DFT results

Compound	Symmetry	Case	Functional	Remark	Result
breaking of the germanium–germanium bond in GeH(OH)2-GeH3 (a molecular model of germanium) by the HF2⁻ anion with the NH4⁺ cation in water	-	1 M pre-complexed etchant, +3 explicit H2O, associative route	ωB97M-V/SMD//B3LYP-D4	this method missed its lab check	ΔG of the product complex vs. separated reactants (25 °C) -10.6 kJ/mol
As2Se3 (amorphous)	-	reaction Se-Se + H2O → Se-OH + H-Se of one molecule with one Se-Se bond, 3 typical bonds, averaged	rev-vdW-DF2 on r2SCAN+rVV10 geometries	barely checked against measurements; a learned potential made the glass; probably about 0.2 eV too low, to judge by coupled cluster on molecules; many such bonds gave no path	saddle-point energy (isolated molecule + pristine glass taken as zero) 1.49 eV; activation energy relative to the molecule's lowest-energy state next to the bond 1.87 eV
gaseous Ti2(C8H14NO2)2(OiPr)6 (C8H14NO2 has SMILES COCCN=C(C)C=C(C)[O-])	-	from the crystal with space group P-1, 1 formula unit per primitive cell, hypothetical packing copied from the Zr analogue	rev-vdW-DF2	-	permanent dipole moment 0.49 D; lowest harmonic frequency ω_min 13 cm⁻¹; average length of the Ti–O bonds 1.963 Å; average length of the Ti–N bonds 2.269 Å; mean ligand-bridged Ti–Ti distance 3.330 Å
chlorinated m-HfO2(-111), Cl areal density 9.2 × 10¹⁴ cm⁻²	-	reaction Hf(OH)2* + Cl* + H2O(g) → Hf(OH)3* + HCl(g) at a top Hf atom (originally bonded to 4 O and 3 Cl), periodic surface cell, 1.31 nm² in area	r2SCAN+rVV10	not checked against measurements; a state may be metastable; includes the strain of a crowded layer; may include a rearrangement of the surface	reaction energy ΔE for taking up the ligand -0.09 eV
second intermediate in the aqueous cleavage of the Si-N bond of Si(NHSiH3)F2-NHSiH3 (a cluster model of silicon nitride) by OH⁻ with N(CH3)4⁺	-	3 further explicit waters, etchant at 1 mol/L, its parts already together, associative path; at this point: adduct	B3LYP-D4/C-PCM	-	internuclear distance of the scissile Si–N bond to the leaving group 2.022 Å; interatomic distance between Si and O in the new bond 1.635 Å; angle between the newly formed bond and the leaving-group bond 92 °
wurtzite beryllium oxide	P6_3mc	Cr_{i}	DD-RSH-CAM	a lower state may be missing; less sure for a partly filled d or f shell; the host's gap may be too wide; this method missed its lab check	trap level Et − Ev (3+/2+) 5.14 eV; trap depth Ec − Et (3+/2+) 6.52 eV; trap level Et − Ev (2+/+) 7.52 eV; trap depth Ec − Et (2+/+) 4.14 eV; trap level Et − Ev (3−/4−) 10.45 eV; trap depth Ec − Et (3−/4−) 1.21 eV
α-Al2O3	R-3c	La on Al's site next to interstitial Cu, charge +3, spin 1, about C1 symmetry, nucleus: O with 4 Al at 1.90 to 2.13 Å and 1 Cu at 1.92 Å, 1.92 Å from the atom with the most spin	PBEsol on HSE06 geometries	-	a_iso(¹⁷O) -16.0 MHz; anisotropic part b of the ¹⁷O hyperfine interaction (A∥ = a_iso + 2b) -14.8 MHz; Voronoi spin population of the atom 0.167 electrons
4H-silicon carbide	-	complex of vanadium substituting for Si and F substituting for C, 4H polytype, charge +2, spin 1, on the hexagonal site of C and the quasi-cubic site of Si, about C1 symmetry, nucleus: V with 3 C at 1.99 to 2.03 Å and 1 F at 2.06 Å, part of the defect and with the most spin	DD-PBE0 on HSE06 geometries	-	Voronoi spin population of the atom 1.867 electrons